First-principles data

OH-terminated α-cristobalite SiO2(101) with 4.9 single Si-OH groups per nm², band of the Si-O stretch of O bonded to Hf and Si (mixed with the Hf-O stretch of O bonded to Hf and Si; one mode per cell) at the reacting site before the step O-Hf(OMe)3* + H2S → O-Hf(OMe)2(SH)* + MeOH (earlier: Hf(OMe)4 monomer binds at O-H and loses OMe as MeOH), slab model with a cell area of 1.6 nm²
functional: r²SCAN+rVV10
remark: such values missed their lab check in r2SCAN+rVV10
ν̃_harm: 1042 cm⁻¹
harmonic band position after H → D exchange: 1036 cm⁻¹